DFT results

Formula & System & Method & Remark & log10 of the equilibrium fractional coverage of the molecular (non-dissociated) precursor state at 250 °C, ignoring its reactions \\
\hline
amorphous HfO$_2$ with 6.7×10¹⁴ OH/cm² & tricarbonyl(cycloheptatriene)molybdenum adsorbed, lateral cell area 1.19 nm², under 10 Pa of gas & transition-state theory on optB88-vdW//r²SCAN+rVV10 & not checked against measurements; one patch of a glass that a learned potential made & -2.8 \\
bare Mo(110) & (cyclopentadienyl)indium adsorbed on a full inhibitor layer of (dimethylamino)trimethylsilane (bound by SiMe3(NMe2) → SiC5H14N* + ½ H2; 2.0 per nm²), 1.54 nm² cell, gas at 10 Pa & transition-state theory on rev-vdW-DF2//r²SCAN+rVV10 & not checked against measurements; it binds more strongly between the inhibitors; rates may be too high at low temperature; with estimated vibrations & -9.5 \\
TiN(111), with a full layer of O in the places of the next N, and H on one O in three, carrying the product of O-H* + RuCpEt(CO)2 → O-RuEt(CO)2* + CpH & H2 adsorbed, lateral cell area 0.93 nm², under 10 Pa of gas & transition-state theory on rev-vdW-DF2//r²SCAN+rVV10 & not checked against measurements; the precursor's own reaction is doubtful & -7.7 \\
amorphous SiO$_2$ with 4.1×10¹⁴ OH/cm² & H2O adsorbed on a full inhibitor layer of octylphosphonic acid (bound by OctPO3H2 + OH* → PC8H18O3* + H2O; 4.1 per nm²), lateral cell area 1.45 nm², under 10 Pa of gas & transition-state theory on rev-vdW-DF2//r²SCAN+rVV10 & r2SCAN+rVV10 missed its lab check on layers' densities and losses; one patch of a glass that a learned potential made; the reference surface relaxed to a lower form; the slab has a lower form & -5.3 \\
clean W(110) surface & tetrakis(dimethylamido)hafnium adsorbed on a full inhibitor layer of acetone (bound by acetone → C3H5O* + ½ H2; 4.7 per nm²), less one molecule per cell,, lateral cell area 1.48 nm², under 10 Pa of gas & transition-state theory on optB88-vdW//r²SCAN+rVV10 & not checked against measurements; with estimated vibrations & -5.5 \\
clean Ru(0001) surface & tetrakis(dimethylamido)hafnium adsorbed on a full inhibitor layer of (dimethylamino)dimethyl(octyl)silane (bound by SiMe2(nOct)(NMe2) → SiC12H28N* + ½ H2; 1.9 per nm²), less one molecule per cell,, lateral cell area 1.57 nm², under 10 Pa of gas & transition-state theory on rev-vdW-DF2//r²SCAN+rVV10 & not checked against measurements; a better pose may have been missed; the reference layer relaxed to a lower form; with estimated vibrations & -6.1 \\
model native oxide of Mo: a-MoO$_3$, 4.1 OH nm⁻² & H2O adsorbed on a full inhibitor layer of acetic acid (bound by AcOH + OH* → C2H3O2* + H2O; 4.1 per nm²), lateral cell area 1.46 nm², under 10 Pa of gas & transition-state theory on rev-vdW-DF2//r²SCAN+rVV10 & r2SCAN+rVV10 missed its lab check on layers' densities and losses; one patch of a glass that a learned potential made & -7.8 \\
bare Cu(111) & bis(ethylcyclopentadienyl)ruthenium adsorbed on a full inhibitor layer of butyltrihydroxysilane (bound by Si(nBu)(OH)3 → SiC4H11O3* + ½ H2; 5.4 per nm²), less one molecule per cell,, 1.48 nm² cell, gas at 10 Pa & transition-state theory on r²SCAN+rVV10 & not checked against measurements; the reference layer relaxed to a lower form; with estimated vibrations & -9.8 \\
a-Si$_3$N$_4$ slab terminated by NH$_2$ (4.3 nm⁻²) and NH (4.3 nm⁻²) & H2O adsorbed on a full inhibitor layer of 1,2,4-triazole (bound by triazole + NH2* → C2H2N3* + NH3; 3.4 per nm²), lateral cell area 1.16 nm², under 10 Pa of gas & transition-state theory on optB88-vdW//r²SCAN+rVV10 & r2SCAN+rVV10 missed its lab check on layers' densities and losses; one patch of a glass that a learned potential made; the slab has a lower form & -5.6 \\
amorphous Al$_2$O$_3$ with 7.2×10¹⁴ OH/cm² & (cyclopentadienyl)indium adsorbed on a full inhibitor layer of (dimethylamino)trimethylsilane (bound by SiMe3(NMe2) + H* → SiC3H9* + C2H7N; 2.7 per nm²), lateral cell area 1.11 nm², under 10 Pa of gas & transition-state theory on optB88-vdW//r²SCAN+rVV10 & not checked against measurements; one patch of a glass that a learned potential made; the slab has a lower form; with estimated vibrations & -5.9 \\
disordered RuO2 layer on Ru(0001), with 3.8 OH per nm² (a model of ruthenium's native oxide), carrying the product of O-H* + RuO4 → O-RuO3(OH)* & H2 adsorbed, lateral cell area 1.57 nm², under 10 Pa of gas & transition-state theory on r²SCAN+rVV10 & not checked against measurements; one patch of a glass that a learned potential made; the reference surface relaxed to a lower form & -9.4 \\